Crystal	Space group	System	Theory	Remark	Formation energy [eV]
Ni2InSn	Pmm2, no. 25	neutral tin on the indium site (next to 1 In, 6 Ni and 2 Sn), 24-atom host supercell, chemical potentials taken from the elemental phases	r²SCAN+SOC	-	0.11
InAl5P4Sb2	P3m1, no. 156	neutral indium on the phosphorus site (site 4 of 4), 48-atom host supercell, chemical potentials taken from the elemental phases	HSE	doubtful: it includes the strain energy of another functional's geometry	3.55
Ga5AlN6	Pm	neutral Ga vacancy (site 1 of 5), 24-atom cell, from the pure elements	MACE-MPA-0 (machine-learned potential)	-	7.28
Ba2LaRuO6	P-1, no. 2	neutral vacant oxygen site (site 3 of 3), 30-atom host supercell, chemical potentials taken from the elemental phases	MACE-MPA-0 (machine-learned potential)	not the ground state	3.57
SrY3Zn4	P4/mmm, no. 123	neutral vacant yttrium site (site 3 of 3), 32-atom host supercell, chemical potentials taken from the elemental phases	GGA-PBEsol	-	2.10
RbMgBi	P4/nmm, no. 129	neutral vacant bismuth site, 24-atom host supercell, chemical potentials taken from the elemental phases	r²SCAN	-	3.38
RhBi4	C2/m, no. 12	neutral nitrogen interstitial, supercell size: 30 atoms, chemical potential limit: Rh-rich	GGA-PBEsol	-	2.05
La4IrPdTe2	P2/m	neutral Ir vacancy, 32-atom cell, from the pure elements	HSE	doubtful: it includes the strain energy of another functional's geometry	1.76
In4Ga3As4Sb3	Cm	neutral In vacancy (next to 3 As and 1 Sb), 42-atom cell, from the pure elements	SG4	doubtful: it includes the strain energy of another functional's geometry	1.28
NbWIr2	Pmmm	neutral Nb vacancy, 32-atom cell, from the pure elements	r²SCAN+SOC	doubtful: it includes the strain energy of another functional's geometry	3.60
Pd6Sn2P	P31m	neutral Pd vacancy (10-fold site), 27-atom cell, from the pure elements	r²SCAN	-	1.15
ThCo9Si2	I41/amd, no. 141	neutral vacant silicon site, 24-atom host supercell, chemical potentials taken from the elemental phases	r²SCAN	-	2.45
NbRuPt2	P4/mmm, no. 123	neutral hydrogen interstitial, 32-atom host supercell, chemical potentials taken from the elemental phases	GGA-PBEsol	-	0.44
SrAl2Te4	Cccm, no. 66	neutral aluminum on the tellurium site (site 2 of 2), 28-atom host supercell, chemical potentials taken from the elemental phases	r²SCAN	-	4.12
Hf4TaSe10	P-3m1	neutral Hf-on-Se antisite (site 3 of 5), 45-atom cell, from the pure elements	HSE06+D3(BJ)	doubtful: it includes the strain energy of another functional's geometry	4.57
Y2ScZn	P4mm, no. 99	neutral carbon interstitial, 32-atom host supercell, chemical potentials taken from the elemental phases	HSE	doubtful: it includes the strain energy of another functional's geometry	-1.32
AgCuAl4	P3m1, no. 156	neutral silver on the aluminum site (site 4 of 4), 24-atom host supercell, chemical potentials taken from the elemental phases	LDA	doubtful: it includes the strain energy of another functional's geometry	-0.01
SnSi3	P-4m2, no. 115	neutral vacant silicon site (next to 2 Si and 2 Sn), supercell size: 32 atoms, chemical potential limit: Si-rich	rSCAN	doubtful: it includes the strain energy of another functional's geometry	1.99
Y3NiGa3Sn2	P31m, no. 157	neutral vacant tin site, 27-atom host supercell, chemical potentials taken from the elemental phases	GGA-PBEsol	-	1.58
In2Ga2S5Se	C2	neutral S vacancy (site 2 of 3), 30-atom cell, from the pure elements	SevenNet-l3i5 (machine-learned potential)	-	0.91
AlSeO4F	P-1, no. 2	neutral fluorine self-interstitial, 28-atom host supercell, chemical potentials taken from the elemental phases	r²SCAN+D3(BJ)-ATM	-	1.07
Y2TiPd9	P4/mmm	neutral Pd vacancy (site 2 of 4), 24-atom cell, from the pure elements	r²SCAN	-	1.55
ScAl2B3N6	Cm, no. 8	neutral boron self-interstitial, 36-atom host supercell, chemical potentials taken from the elemental phases	HSE	doubtful: it includes the strain energy of another functional's geometry	0.64
Co6Hf2ZrSi6	C2/m, no. 12	neutral cobalt on the silicon site (site 1 of 3), 30-atom host supercell, chemical potentials taken from the elemental phases	HSE	doubtful: it includes the strain energy of another functional's geometry	3.23